Within r2SCAN meta-GGA, fluorite-type NiSi2 ((110) in-plane biaxial strain of -2.25%, no out-of-plane cell relaxation) (remark: without LO-TO splitting) is found to have a highest-frequency Γ mode without LO–TO splitting of 375 cm-1.

Within DFT (PBEsol), Pt2AuIn (space group P4/mmm) is found to have an elastic constant C13 of 175.3 GPa, an elastic constant C33 of 267.3 GPa, an elastic constant C44 of 82.57 GPa, a Poisson's ratio (Voigt–Reuss–Hill average) of 0.350, a longitudinal wave velocity of the polycrystalline aggregate of 4.051 km/s and a transverse elastic wave velocity in the polycrystal of 1.946 km/s.

ZrSi3C4 (space group No. 115) was studied in DFT (PBEsol) (remark: doubtful), where its low-frequency dielectric constant equals 15.7.

Within PET-OMat-S (machine-learned potential), PbCaBa2Se4 (space group No. 10) is found to have a lowest ω_opt(Γ) (< 0 if imaginary) of 42.19 cm-1.

Within SevenNet-l3i5 (machine-learned potential), Sn2La6ON (space group No. 225) is found to have a transverse elastic wave velocity in the polycrystal of 1.586 km/s and a Debye temperature ΘD from the average sound velocity of 178.4 K.

Al2GaP3 (space group No. 21) was studied in vdW-DF3-opt2, where its average volume per atom equals 20.6 Å3/atom.

Ag2LiMg4 (space group No. 166) was studied in SevenNet-0 (machine-learned potential), where its elastic constant C44 equals 10.92 GPa, its Poisson's ratio (Voigt–Reuss–Hill average) equals 0.355, its longitudinal wave velocity of the polycrystalline aggregate equals 3.842 km/s, its transverse elastic wave velocity in the polycrystal equals 1.820 km/s and its Debye temperature ΘD from the average sound velocity equals 222.1 K.

Within HSE06 hybrid DFT, NbAsS (space group No. 71) (uniaxial [001] strain of +3%) is found to have an electronic density of states near the Fermi level (within about 0.2 eV) of 0.537 states/eV per atom, a strain energy per atom of 6.794 meV atom⁻¹ and a uniaxial stress (+ tensile, − compressive) of 4.804 GPa.